Computed values

Compound; Space group; Case; Functional; Result
HfNiSi2; Pmma; at 12 GPa; r²SCAN; atomic volume 14 Å³ per atom
NiPt; I4_1/amd, no. 141; constrained to the NiCu lattice; GGA-PBE; "⟨d_NN⟩ 2.518 Å; mean distance d_avg of the 12 nearest atoms from the Pt site 2.523 Å"
hexagonal ReB2; P6_3/mmc, no. 194; ε = +2% along [1-100], all other strain components zero; r²SCAN; lowest q = 0 optical phonon frequency ν_opt (minus sign if imaginary) 148.4 1/cm
B2 TaW; -; -; PET-OMat-S (machine-learned potential); atomic volume 17 Å³ per atom